antifluorite Rb2Se (110) surface (Fm-3m, No. 225), film 11.5 angstroms in thickness by DFT-r2SCAN => mean nearest-neighbour distance 3.405 Å, geometric slab thickness excluding atomic radii 8.529 Å, shortest interatomic distance 3.382 Å
TiSi2, (001)-oriented slab, approx. thickness 8 Å, Hf instead of the outermost Ti by DFT-PBEsol => mean nearest-neighbour distance 2.565 Å, thickness excluding van der Waals radii 6.740 Å, nearest-neighbor distance between a substituted site and the rest of the film 2.685 Å